We ran DFT (r2SCAN) on glassy Al0.55Hf0.28Ti0.17O1.72 (remark: a learned potential made the glass) and found that its total dielectric constant (electronic + ionic) is 15.5. We ran DFT (r2SCAN) on glassy silicon strontium yttrium calcium oxynitride (Si0.63Sr0.21Y0.09Ca0.07O1.281N0.262) (remark: a learned potential made the glass) and found that its total dielectric constant (electronic + ionic) is 9.03. We ran DFT (r2SCAN) on glassy Si0.63Sr0.27P0.1O1.78 (remark: a learned potential made the glass) and found that its total dielectric constant (electronic + ionic) is 6.60. When glassy silicon magnesium oxynitride (Si0.73Mg0.27O0.611N0.746) is calculated with DFT (r2SCAN) (remark: a learned potential made the glass), the total dielectric constant (electronic + ionic) is 8.32. We ran DFT (r2SCAN) on amorphous Al58Ti42 oxide (remark: a learned potential made the glass) and found that its total dielectric constant (electronic + ionic) is 16.8. We ran DFT (r2SCAN) on amorphous Si77Al23 oxide (remark: a learned potential made the glass) and found that its total dielectric constant (electronic + ionic) is 4.55. We ran DFT (r2SCAN) on glassy Si0.54B0.38K0.08O1.69 (remark: a learned potential made the glass) and found that its total dielectric constant (electronic + ionic) is 4.04. When glassy Hf0.56Ti0.24Sr0.2O1.8 is calculated with DFT (r2SCAN) (remark: a learned potential made the glass), the total dielectric constant (electronic + ionic) is 18.5. When amorphous Ge21Te51Se28 is calculated with DFT (r2SCAN) (remark: a learned potential made the glass), the total dielectric constant (electronic + ionic) is 17.2. We ran DFT (r2SCAN) on amorphous Ti78Zr16Nb6 oxide (remark: a learned potential made the glass) and found that its total dielectric constant (electronic + ionic) is 32.4. We ran DFT (r2SCAN) on amorphous As32Si10Te58 (remark: a learned potential made the glass) and found that its total dielectric constant (electronic + ionic) is 19.6. We ran DFT (r2SCAN) on glassy silicon oxynitride (SiO1.263N0.491) (remark: a learned potential made the glass) and found that its total dielectric constant (electronic + ionic) is 5.13. When glassy hafnium silicon oxynitride (Hf0.55Si0.45O1.263N0.491) is calculated with DFT (r2SCAN) (remark: a learned potential made the glass), the total dielectric constant (electronic + ionic) is 12.7. We ran DFT (r2SCAN) on glassy Si0.85B0.15O1.93 (remark: a learned potential made the glass) and found that its total dielectric constant (electronic + ionic) is 3.58. We ran DFT (r2SCAN) on glassy silicon-carbon-nitrogen-hydrogen (64 at.% Si, 10 at.% C, 18 at.% N and 8 at.% H, mass density 2.535 g cm⁻³) (remark: a learned potential made the glass) and found that its total dielectric constant (electronic + ionic) is 13.9. We ran DFT (r2SCAN) on glassy Zn0.74Al0.26O1.13 (remark: a learned potential made the glass) and found that its total dielectric constant (electronic + ionic) is 11.5. When glassy Zr0.59Y0.31Ta0.1O1.9 is calculated with DFT (r2SCAN) (remark: a learned potential made the glass), the total dielectric constant (electronic + ionic) is 24.1. When glassy Se0.36Sb0.33Te0.31 is calculated with DFT (r2SCAN) (remark: a learned potential made the glass), the total dielectric constant (electronic + ionic) is 32.8. When glassy silicon aluminum boron oxynitride (Si0.65Al0.3B0.05O0.838N0.658) is calculated with DFT (r2SCAN) (remark: a learned potential made the glass), the total dielectric constant (electronic + ionic) is 6.96. When glassy Al0.94Nb0.06O1.56 is calculated with DFT (r2SCAN) (remark: a learned potential made the glass), the total dielectric constant (electronic + ionic) is 8.96. We ran DFT (r2SCAN) on Ge38As29Se33 glass (at.%) (remark: a learned potential made the glass) and found that its total dielectric constant (electronic + ionic) is 16.6. We ran DFT (r2SCAN) on glassy Sb0.39Se0.37Te0.24 (remark: a learned potential made the glass) and found that its total dielectric constant (electronic + ionic) is 36.4. When glassy Hf0.62Si0.2Al0.18O1.91 is calculated with DFT (r2SCAN) (remark: a learned potential made the glass), the total dielectric constant (electronic + ionic) is 14.3. When amorphous Si24Te76 is calculated with DFT (r2SCAN) (remark: a learned potential made the glass), the total dielectric constant (electronic + ionic) is 13.4.